When Ti4ON3 in Pm-3m, No. 221 is calculated with anisotropic Eliashberg theory in r²SCAN, the anisotropic Eliashberg Tc with the r2SCAN functional (incl. SOC correction, if any) is 23.5 K.
When NiPdSi2 in P2_1/m, No. 11 is calculated with anisotropic Eliashberg theory in r²SCAN, the anisotropic Eliashberg Tc with the r2SCAN functional (incl. SOC correction, if any) is 0.1 K.